| Crystal | Symmetry | System | Theory | Remark | Result |
|---|---|---|---|---|---|
| LuIrSn | P$\bar{6}$2m, No. 189 | r²SCAN geometry | PBEsol + Boltzmann transport with a constant mean free path | the same calculation in r2SCAN missed its lab check; so anisotropic that a polycrystal's value can lie far from the mean | apparent carrier density from the size of the mean Hall coefficient at 295 K 1.39 ×10²² cm⁻³; Hall mobility at 295 K per nm of mean free path 2.65 cm²/(V s) |
| rocksalt SnSb | Fm$\bar{3}$m, No. 225 | r²SCAN geometry | r²SCAN with spin–orbit coupling + Boltzmann transport with a constant mean free path | the same calculation in r2SCAN missed its lab check; without dispersion, so weakly bound layers or chains may lie too far apart | apparent carrier density from the size of the mean Hall coefficient at 295 K 4.40 ×10²² cm⁻³; Hall mobility at 295 K per nm of mean free path 1.40 cm²/(V s) |
| CaPdIn4 | Cmcm | r2SCAN structure, axes a < c < b | PBEsol + Boltzmann transport with a constant mean free path | the same calculation in r2SCAN missed its lab check | apparent carrier density from the size of the mean Hall coefficient at 295 K 3.57 ×10²² cm⁻³; Hall mobility at 295 K per nm of mean free path 1.09 cm²/(V s) |
| LaIr$_{5}$ | P6/mmm, No. 191 | r²SCAN geometry | PBEsol + Boltzmann transport with a constant mean free path | the same calculation in r2SCAN missed its lab check | apparent carrier density from the size of the mean Hall coefficient at 295 K 4.07 ×10²² cm⁻³; Hall mobility at 295 K per nm of mean free path 2.00 cm²/(V s) |
| RbAu$_{5}$ | P6/mmm, No. 191 | r²SCAN geometry | r²SCAN + Boltzmann transport with a constant mean free path | this method missed its lab check | apparent carrier density from the size of the mean Hall coefficient at 295 K 3.65 ×10²² cm⁻³; Hall mobility at 295 K per nm of mean free path 0.895 cm²/(V s) |
| 1212-type TlSr$_{2}$CaCu$_{2}$O$_{7}$ | - | r²SCAN geometry | r²SCAN + Boltzmann transport with a constant mean free path | this method missed its lab check; so anisotropic that a polycrystal's value can lie far from the mean | apparent carrier density from the size of the mean Hall coefficient at 295 K 0.757 ×10²² cm⁻³; Hall mobility at 295 K per nm of mean free path 2.17 cm²/(V s) |
| Ni$_{4}$Au$_{2}$Si$_{7}$ | C2/m, No. 12 | r2SCAN-optimized geometry with lattice parameters b < c < a | LAK + Boltzmann transport with a constant mean free path | the same calculation in r2SCAN missed its lab check; so anisotropic that a polycrystal's value can lie far from the mean | apparent carrier density from the size of the mean Hall coefficient at 295 K 0.721 ×10²² cm⁻³; Hall mobility at 295 K per nm of mean free path 3.44 cm²/(V s) |
| TiOsP | P$\bar{6}$2m, No. 189 | r²SCAN geometry | HSE06 + Boltzmann transport with a constant mean free path | the same calculation in r2SCAN missed its lab check; so anisotropic that a polycrystal's value can lie far from the mean | apparent carrier density from the size of the mean Hall coefficient at 295 K 1.35 ×10²² cm⁻³; Hall mobility at 295 K per nm of mean free path 2.44 cm²/(V s) |
| Li$_{8}$Pb$_{3}$ | R$\bar{3}$m, No. 166 | r²SCAN geometry | r²SCAN with spin–orbit coupling + Boltzmann transport with a constant mean free path | the same calculation in r2SCAN missed its lab check; so anisotropic that a polycrystal's value can lie far from the mean | apparent carrier density from the size of the mean Hall coefficient at 295 K 5.89 ×10²² cm⁻³; Hall mobility at 295 K per nm of mean free path 0.420 cm²/(V s) |
| Sc2Ni2In | P4/mbm | r2SCAN structure | PBEsol + Boltzmann transport with a constant mean free path | the same calculation in r2SCAN missed its lab check; so anisotropic that a polycrystal's value can lie far from the mean | apparent carrier density from the size of the mean Hall coefficient at 295 K 3.42 ×10²² cm⁻³; Hall mobility at 295 K per nm of mean free path 1.10 cm²/(V s) |
| LaNiIn$_{4}$ | Cmcm, No. 63 | r²SCAN meta-GGA geometry, axes labelled b, c, a from longest to shortest | r²SCAN + Boltzmann transport with a constant mean free path | this method missed its lab check | apparent carrier density from the size of the mean Hall coefficient at 295 K 2.70 ×10²² cm⁻³; Hall mobility at 295 K per nm of mean free path 1.18 cm²/(V s) |
| Ta2CrB2 | P4/mbm | r2SCAN structure | PBEsol + Boltzmann transport with a constant mean free path | the same calculation in r2SCAN missed its lab check | apparent carrier density from the size of the mean Hall coefficient at 295 K 3.62 ×10²² cm⁻³; Hall mobility at 295 K per nm of mean free path 0.650 cm²/(V s) |
| B2 ScRu | Pm$\bar{3}$m, No. 221 | r²SCAN geometry | PBEsol + Boltzmann transport with a constant mean free path | the same calculation in r2SCAN missed its lab check | apparent carrier density from the size of the mean Hall coefficient at 295 K 6.72 ×10²² cm⁻³; Hall mobility at 295 K per nm of mean free path 1.50 cm²/(V s) |
| Cu3Au-type PdCu$_{3}$ | - | r²SCAN geometry | PBEsol + Boltzmann transport with a constant mean free path | the same calculation in r2SCAN missed its lab check | apparent carrier density from the size of the mean Hall coefficient at 295 K 19.2 ×10²² cm⁻³; Hall mobility at 295 K per nm of mean free path 0.399 cm²/(V s) |
| NbSe$_{3}$ | P2$_{1}$/m, No. 11 | relaxed using the r2SCAN functional, b the shortest axis and c the longest | r²SCAN + Boltzmann transport with a constant mean free path | this method missed its lab check; without dispersion, so weakly bound layers or chains may lie too far apart; so anisotropic that a polycrystal's value can lie far from the mean; numerically unsure, as it hardly conducts in one direction | apparent carrier density from the size of the mean Hall coefficient at 295 K 0.0986 ×10²² cm⁻³ |
| Sc$_{5}$Sn$_{3}$ | P6$_{3}$/mcm, No. 193 | r²SCAN geometry | HSE06 + Boltzmann transport with a constant mean free path | the same calculation in r2SCAN missed its lab check | apparent carrier density from the size of the mean Hall coefficient at 295 K 1.51 ×10²² cm⁻³; Hall mobility at 295 K per nm of mean free path 1.12 cm²/(V s) |
| LuRuGe | Pnma, No. 62 | relaxed using the r2SCAN functional, b the shortest axis and c the longest | r²SCAN + Boltzmann transport with a constant mean free path | this method missed its lab check; so anisotropic that a polycrystal's value can lie far from the mean | apparent carrier density from the size of the mean Hall coefficient at 295 K 1.29 ×10²² cm⁻³; Hall mobility at 295 K per nm of mean free path 3.30 cm²/(V s) |
| SrAu3In3 | Pmmn | r2SCAN structure, axes a < b < c | r²SCAN with spin–orbit coupling + Boltzmann transport with a constant mean free path | the same calculation in r2SCAN missed its lab check | apparent carrier density from the size of the mean Hall coefficient at 295 K 3.82 ×10²² cm⁻³; Hall mobility at 295 K per nm of mean free path 0.848 cm²/(V s) |
| HfIrSn | P$\bar{6}$2m, No. 189 | r²SCAN geometry | LAK + Boltzmann transport with a constant mean free path | the same calculation in r2SCAN missed its lab check; so anisotropic that a polycrystal's value can lie far from the mean; numerically unsure, as it hardly conducts in one direction | apparent carrier density from the size of the mean Hall coefficient at 295 K 0.153 ×10²² cm⁻³ |
| LaCo$_{2}$B$_{2}$ | I4/mmm, No. 139 | r²SCAN geometry | r²SCAN with spin–orbit coupling + Boltzmann transport with a constant mean free path | the same calculation in r2SCAN missed its lab check | apparent carrier density from the size of the mean Hall coefficient at 295 K 2.89 ×10²² cm⁻³; Hall mobility at 295 K per nm of mean free path 1.46 cm²/(V s) |
| Mg$_{2}$Rh | I4/mmm, No. 139 | r²SCAN geometry | r²SCAN + Boltzmann transport with a constant mean free path | this method missed its lab check | apparent carrier density from the size of the mean Hall coefficient at 295 K 3.86 ×10²² cm⁻³; Hall mobility at 295 K per nm of mean free path 1.23 cm²/(V s) |
| LiMgPdSn | F$\bar{4}$3m, No. 216 | r²SCAN geometry | PBEsol + Boltzmann transport with a constant mean free path | the same calculation in r2SCAN missed its lab check | apparent carrier density from the size of the mean Hall coefficient at 295 K 2.52 ×10²² cm⁻³; Hall mobility at 295 K per nm of mean free path 2.07 cm²/(V s) |
| KCu4Se3 | P4/mmm | r2SCAN structure | r²SCAN with spin–orbit coupling + Boltzmann transport with a constant mean free path | the same calculation in r2SCAN missed its lab check; so anisotropic that a polycrystal's value can lie far from the mean | apparent carrier density from the size of the mean Hall coefficient at 295 K 0.607 ×10²² cm⁻³; Hall mobility at 295 K per nm of mean free path 3.16 cm²/(V s) |
| SrAu5 | P6/mmm | r2SCAN structure | PBEsol + Boltzmann transport with a constant mean free path | the same calculation in r2SCAN missed its lab check | apparent carrier density from the size of the mean Hall coefficient at 295 K 1.85 ×10²² cm⁻³; Hall mobility at 295 K per nm of mean free path 2.46 cm²/(V s) |